Calculated properties

Compound	Space group	Theory	Remark	net magnetization [μB per atom]
Ga₂GeO₄F₂	Pnma	HSE	-	0.0
zircon-type scandium arsenate	-	r²SCAN	-	0.0
Ta₅Se₂	I4/mmm	vdW-DF-cx	-	0.0
Ga₂GeTe	I-42d	HSE06+D3	-	0.0
Li₃In₂	R-3m	r²SCAN	-	0.0
cobalt dioxide (CoO₂)	C2/m	r2SCAN+U	-	0.0
beta-InSe	P63/mmc	r2SCAN+rVV10	-	0.0
Sr₂CaMoO₆	P2₁/c	r²SCAN	-	0.0
Fe₄O₅	Cmcm	r2SCAN+U	-	0.0
WAl₄	Cmmm	GGA-PBEsol	-	0.0
CdZn4Te5	I-4m2	r2SCAN+rVV10	-	0.0
ErAsSe	Pnma	r2SCAN+rVV10	4f moments left out	0.0
Ti₂AlC MAX phase	-	r²SCAN	-	0.0
SrV₄O₁₀	P-1	r²SCAN	the magnetic order is undecided	0.1
AgTe	C2/m	optB86b-vdW	-	0.0
Ag₆(TeO₆)(O₂)	R-3	r2SCAN+rVV10	-	0.0
stannite copper magnesium tin selenide	-	r2SCANh	-	0.0
cesium tetrafluoroarsenate(III) (CsAsF₄)	P2₁	r²SCAN	-	0.0
Ba2Ni2I	P-6m2	r²SCAN	the magnetic order is undecided	0.1
LaAsP₄	P2₁/m	r2SCAN+rVV10	-	0.0
CdGeAsP	I212121	r2SCAN+rVV10	-	0.0
Ca3MgSe4	Pm-3m	r2SCAN+rVV10	-	0.0
KSrNb₂O₆F	Immm	r²SCAN	-	0.0
MgInAlSe4	I-4	r2SCAN+rVV10	-	0.0
BaIn₂Bi	Cmcm	LDA	-	0.0
delta-chromium metal	-	r²SCAN	-	0.0
Y₅BS₄	C2/m	r²SCAN	-	0.0
Ga₄GeSb₂Se	I-4	r²SCAN	-	0.0
La₄Zn₂O	Fd-3m	r²SCAN	-	0.0
Sc₃S	Cmcm	r²SCAN	the magnetic order is undecided	0.0
Ba₅OS₄	R-3m	HSE	-	0.0
Fe3Ag	Pm-3m	r²SCAN	-	2.2